Simulation summary

r²SCAN+rVV10 run on α-cristobalite SiO2(101) with 4.9 single silanols per nm², band of the wag of CH2 bonded to C and Ru (mixed with the bend of OH bonded to Si; the lower in wavenumber of 2 such; one mode per cell) at the reacting site after the step O-H* + Ru(EtCp)(dmpd) → O-Ru(dmpd)* + EtCpH (dmpd = 2,4-dimethylpentadienyl), 1.6 nm² cell (remark: such values missed their lab check in r2SCAN+rVV10; the product may have lower forms) finished: ν̃_harm = 1004 cm^-1
ωB97M(2) with measured sublimation enthalpies run on the reaction Cu(hfac)(cod)(g) + 13/2 H2O2(g) → Cu(s) + cyclo[CH2CHCHCH2CHCHCHCH](g) + 5 CO2(g) + 5 H2O(g) + 6 HF(g), cod: 1,5-cyclooctadiene, hfac: hexafluoroacetylacetonate (remark: the same calculation in ωB97M-V missed its lab check) finished: ΔH_rxn(298 K) = -22.53 eV